When an O atom (bonded to 2 In and 1 Ga; to 2 In, 1 Ga and 1 Zn without the defect; 3.87 Å from the defect) at interstitial H (charge -1; as H on metal; nearest metals Ga at 1.6 Å, In at 2.6 Å, Zn at 2.7 Å, In at 3.4 Å and Ga at 3.6 Å) in low-density a-InGaZnO4 model with ρ = 4.75 g·cm⁻³ is calculated with r2SCAN meta-GGA (remark: such values missed their lab check; a learned potential made the glass; usually not the lowest form at this charge), the ¹⁷O QCC (C_Q) is 4.46 MHz and the η (EFG) is 0.39.
We ran r2SCAN meta-GGA on an O atom (bonded to 4 In; 2.93 Å from the defect) at interstitial H (charge -1; as a hydroxyl; nearest metals Zn at 2.3 Å, In at 2.6 Å, In at 2.7 Å, In at 3.0 Å and In at 3.0 Å) in a-In–Ga–Zn–O with cation ratio In:Ga:Zn = 2:1:1 (remark: such values missed their lab check; a learned potential made the glass; it may ionize in a larger cell; metals trap two of the electrons, and in HSE06 such forms are almost never as stable as charge +1) and found that its ¹⁷O QCC (C_Q) is -3.04 MHz and its η (EFG) is 0.34.